Simulation summary

bare (100)-oriented copper surface, W atom (in Cl4W; bonded to 4 Cl, and to 3 Cu of the surface) of the adsorbed product of the step WCl5 → WCl4* + Cl*, surface concentration Γ = 0.99 nm⁻² | PBEsol ΔSCF on r²SCAN+rVV10 geometries (remark: not checked against measurements; may be in another magnetic state; the product may have lower forms; less sure for a transition metal in a compound) | core-level W 4f7/2 binding-energy shift (relative to W bonded to 6 F in gaseous WF6, after adding the adsorbate-free surface's work function) -8.83 eV